First-principles data

## Sr2Pt4NiGe3 in P-4m2
LAK results
D(E) averaged from about 0.4 eV below to about 0.4 eV above E<sub>F</sub>: 0.685 states/eV per atom

## Ti<sub>5</sub>Cu<sub>3</sub> in P4/mmm
HSE12 results
D(E) averaged from about 0.4 eV below to about 0.4 eV above E<sub>F</sub>: 0.477 states/eV per atom

## TaNbSi<sub>2</sub>P<sub>2</sub> in P4mm, neutral Ta vacancy, cell size N<sub>atoms</sub> = 24
mTASK results
D(E) averaged from about 0.4 eV below to about 0.4 eV above E<sub>F</sub>: 0.211 states/eV per atom

## TaPd<sub>6</sub>Te in P4/mmm
r2SCAN meta-GGA results
D(E) averaged from about 0.4 eV below to about 0.4 eV above E<sub>F</sub>: 0.475 states/eV per atom

## TiNb<sub>8</sub> in I4/mmm, Ta atom occupying a Nb lattice site (next to 6 Nb and 2 Ti), 1-in-24 replacement
GGA-PBEsol results
D(E) averaged from about 0.4 eV below to about 0.4 eV above E<sub>F</sub>: 1.449 states/eV per atom

## Pt2Si in I4/mmm, Nb substituting for Si, 1 in 8
GGA-PBEsol results
D(E) averaged from about 0.4 eV below to about 0.4 eV above E<sub>F</sub>: 0.294 states/eV per atom

## Ca2Pd3Au in R-3m, neutral H interstitial, 24-atom cell
vdW-DF2 results
D(E) averaged from about 0.4 eV below to about 0.4 eV above E<sub>F</sub>: 0.411 states/eV per atom

## Ca5Zn2Sb in Fmmm, neutral Ca vacancy (14-fold site), 32-atom cell
r2SCAN+SOC results
D(E) averaged from about 0.4 eV below to about 0.4 eV above E<sub>F</sub>: 0.799 states/eV per atom